At the binary-encounter-Bethe (BEB) theory on G0W0 levels//ωB97X-D3(BJ) level, gaseous ReO3Me (name: methyltrioxorhenium) (remark: not checked against measurements) shows a total electron ionization (EI) cross-section maximum of 11.8 Å² and a peak position of the electron-impact ionization cross section of 89 eV. At the binary-encounter-Bethe (BEB) theory on G0W0 levels//ωB97X-D3(BJ) level, gaseous MnI (name: manganese monoiodide) (remark: not checked against measurements) shows a total electron ionization (EI) cross-section maximum of 10.0 Å² and a peak position of the electron-impact ionization cross section of 53 eV. At the binary-encounter-Bethe (BEB) theory on Hartree-Fock orbitals with an ωB97M-V threshold level, gaseous C(OH)2 (name: dihydroxocarbon) (remark: this method missed its lab check) shows a total electron ionization (EI) cross-section maximum of 5.18 Å². At the binary-encounter-Bethe (BEB) theory on G0W0 levels//ωB97X-D3(BJ) level, gaseous SnH3(NH2) (name: amidotrihydridotin) (remark: this method missed its lab check) shows a total electron ionization (EI) cross-section maximum of 8.17 Å².